Simulation summary

ReOCl3 [P2/m] by r2SCAN -> largest site-resolved magnetic moment 0.36 μB, magnetic polarization J 0.00 T, ferromagnetic stabilization energy relative to the lowest competing magnetic order -3 meV per magnetic atom
Ba3V4O12 [Cmm2] by r²SCAN+U -> largest site-resolved magnetic moment 0.65 μB, magnetic polarization J 0.00 T, ferromagnetic stabilization energy relative to the lowest competing magnetic order -31 meV per magnetic atom